amorphous oxide of In and Zn in the atomic ratio 1:5, Zn atom (bonded to 4 O at 1.96 to 2.07 Å), defect-free, melt-quenched sample 3
functional: HSE06 on r2SCAN geometries
remark: such values missed their lab check; a learned potential made the glass
zinc-67 quadrupolar coupling C_Q: 27.1 MHz

amorphous oxide of Ga and Zn in the atomic ratio 1:2, Zn atom (bonded to 5 O; to 4 O without the defect; 3.69 Å from the defect) at an O vacancy (charge 0; the missing O was bonded to 3 Ga; nearest metals Ga at 1.4 Å, Ga at 1.7 Å, Ga at 2.4 Å, Zn at 3.4 Å and Zn at 3.7 Å)
functional: LAK on r2SCAN geometries
remark: such values missed their lab check; a learned potential made the glass; includes a lasting rearrangement of the glass
zinc-67 quadrupolar coupling C_Q: -15.6 MHz

amorphous In-Zn oxide (In:Zn = 1:2), Zn atom (bonded to 4 O; 3.92 Å from the defect) at an O vacancy holding one H (charge +1; as H on metal; the missing O was bonded to 4 Zn; nearest metals Zn at 1.9 Å, Zn at 1.9 Å, Zn at 2.0 Å, Zn at 2.5 Å and Zn at 3.5 Å)
functional: LAK on r2SCAN geometries
remark: such values missed their lab check; a learned potential made the glass
zinc-67 quadrupolar coupling C_Q: 16.5 MHz

amorphous oxide of Ga and Zn in the atomic ratio 1:1, Zn atom (bonded to 5 O; to 4 O without the defect; 3.60 Å from the defect) at interstitial H (charge -1; as H on metal; nearest metals Ga at 1.6 Å, Zn at 1.7 Å, Zn at 2.7 Å, Ga at 2.7 Å and Ga at 3.2 Å)
functional: DFT-r2SCAN
remark: such values missed their lab check; a learned potential made the glass; usually not the lowest form at this charge; includes a lasting rearrangement of the glass
zinc-67 quadrupolar coupling C_Q: 16.6 MHz
quadrupolar asymmetry parameter η_Q: 0.30

amorphous oxide of In and Zn in the atomic ratio 5:1, Zn atom (bonded to 5 O; 2.87 Å from the defect) at an O vacancy (charge +2; the missing O was bonded to 3 In; nearest metals In at 2.2 Å, In at 2.4 Å, In at 2.7 Å, Zn at 2.9 Å and In at 3.4 Å)
functional: LAK on r2SCAN geometries
remark: such values missed their lab check; a learned potential made the glass
zinc-67 quadrupolar coupling C_Q: 12.8 MHz

amorphous oxide with a metal composition of In:Ga:Zn = 2:1:3, Zn atom (bonded to 5 O; to 4 O without the defect; 2.84 Å from the defect) at interstitial H (charge -1; as a hydroxyl; nearest metals Zn at 2.3 Å, Zn at 2.3 Å, Zn at 2.5 Å, Zn at 2.6 Å and Zn at 2.8 Å)
functional: DFT-r2SCAN
remark: such values missed their lab check; a learned potential made the glass; metals trap two of the electrons, and in HSE06 such forms are almost never as stable as charge +1; includes a lasting rearrangement of the glass
zinc-67 quadrupolar coupling C_Q: -24.4 MHz
quadrupolar asymmetry parameter η_Q: 0.41

amorphous oxide with a metal composition of In:Ga:Zn = 5:1:6, Zn atom (bonded to 4 O; 3.72 Å from the defect) at an O vacancy (charge 0; the missing O was bonded to 2 In and 2 Zn; nearest metals In at 1.6 Å, In at 1.9 Å, Zn at 2.3 Å, Zn at 2.7 Å and Zn at 2.9 Å)
functional: LAK on r2SCAN geometries
remark: such values missed their lab check; a learned potential made the glass
zinc-67 quadrupolar coupling C_Q: -19.1 MHz

amorphous oxide with a metal composition of In:Ga:Zn = 2:3:1, Zn atom (bonded to 3 O and 1 H; to 4 O without the defect; 1.77 Å from the defect) at interstitial H (charge -1; as H on metal; nearest metals Ga at 1.7 Å, Zn at 1.8 Å, Ga at 2.7 Å, Ga at 3.1 Å and In at 3.2 Å)
functional: HSE06 on r2SCAN geometries
remark: such values missed their lab check; a learned potential made the glass; usually not the lowest form at this charge
zinc-67 quadrupolar coupling C_Q: 16.4 MHz

amorphous oxide of Ga and Zn in the atomic ratio 1:5, Zn atom (neighbours O at 1.91, 1.98, 2.01 and 2.10 Å; nearest metal Zn at 2.71 Å; 2.88 Å from the defect) at interstitial H (charge +1; as a hydroxyl; nearest metals Zn at 2.4 Å, Zn at 2.5 Å, Zn at 2.5 Å, Zn at 2.6 Å and Zn at 2.8 Å)
functional: DFT-r2SCAN
remark: such values missed their lab check; a learned potential made the glass; includes a lasting rearrangement of the glass
zinc-67 quadrupolar coupling C_Q: -23.3 MHz
quadrupolar asymmetry parameter η_Q: 0.47

amorphous oxide of In and Zn in the atomic ratio 1:3, Zn atom (bonded to 4 O; 2.29 Å from the defect) at interstitial H (charge -1; as a hydroxyl; nearest metals Zn at 2.3 Å, Zn at 2.5 Å, Zn at 2.7 Å, In at 2.7 Å and In at 2.7 Å)
functional: LAK on r2SCAN geometries
remark: such values missed their lab check; a learned potential made the glass; it may ionize in a larger cell; metals trap two of the electrons, and in HSE06 such forms are almost never as stable as charge +1
zinc-67 quadrupolar coupling C_Q: -17.9 MHz

amorphous In-Zn oxide (In:Zn = 2:1), Zn atom (bonded to 4 O; to 5 O without the defect; 3.58 Å from the defect) at interstitial H (charge -1; as H on metal; nearest metals In at 2.0 Å, In at 2.1 Å, In at 2.8 Å, In at 3.0 Å and Zn at 3.0 Å)
functional: LAK on r2SCAN geometries
remark: such values missed their lab check; a learned potential made the glass; usually not the lowest form at this charge; includes a lasting rearrangement of the glass
zinc-67 quadrupolar coupling C_Q: -24.1 MHz

amorphous InGaZnO4 (cooled at 270 K/ps), Zn atom (bonded to 4 O; 3.41 Å from the defect) at an O vacancy with one H 4.0 Å away (charge +1; as H on metal; the missing O was bonded to 1 In and 2 Zn; the metals nearest to the vacant site are Zn at 1.8 Å, In at 2.2 Å, Zn at 2.3 Å, In at 2.8 Å and Ga at 3.1 Å)
functional: HSE06 on r2SCAN geometries
remark: such values missed their lab check; a learned potential made the glass; includes a lasting rearrangement of the glass
zinc-67 quadrupolar coupling C_Q: -24.6 MHz